{"compound": "MgLaNO", "space_group": "Pmc2_1", "system": "Au atom occupying a Mg lattice site, 1 in 8", "method": "DFT (LDA)", "remark": "doubtful", "total spin moment per cell [μB]": 0.000, "largest on-site spin moment [μB]": 0.000}
{"compound": "Mg3Cd2HgTe6", "space_group": "P3m1", "system": "Li substituting for Hg, 1 in 4", "method": "DFT-HSE06", "remark": "doubtful", "total spin moment per cell [μB]": 0.000, "largest on-site spin moment [μB]": 0.000}
{"compound": "ZrO2", "space_group": "Pca21", "system": "Fe substituting for Zr, 1 in 8", "method": "DFT-PBEsol", "total spin moment per cell [μB]": 4, "largest on-site spin moment [μB]": 2.942}
{"compound": "Zn4O3S", "space_group": "I-42m", "system": "As atom occupying a S lattice site, 1 in 4", "method": "DFT-PBEsol", "remark": "doubtful", "total spin moment per cell [μB]": 0.332, "largest on-site spin moment [μB]": 0.092}
{"compound": "Fr2NaTlF6", "space_group": "Fm-3m", "system": "O substituting for F, 16.7% O", "method": "DFT-r2SCAN", "total spin moment per cell [μB]": 1, "largest on-site spin moment [μB]": 0.929}
{"compound": "Ba3SrFe2O9", "space_group": "P-3m1", "system": "neutral Fe vacancy, 45-atom cell", "method": "r2SCAN+rVV10", "remark": "not the ground state", "total spin moment per cell [μB]": 20, "largest on-site spin moment [μB]": 2.414}
{"compound": "Sn3PtS5Se3", "space_group": "Pm", "system": "P atom occupying a S lattice site (site 1 of 5), 1 in 10", "method": "r2SCAN+D3(BJ)", "remark": "doubtful: the moment doesn't fit the electron count, so bands are partly filled on this k-mesh", "total spin moment per cell [μB]": 0.852, "largest on-site spin moment [μB]": 0.331}
{"compound": "Mn3WO6", "space_group": "R-3", "system": "neutral Mn-on-W antisite (site 1 of 2), 40-atom cell", "method": "DFT-PBEsol", "remark": "not the ground state", "total spin moment per cell [μB]": 61, "largest on-site spin moment [μB]": 4.021}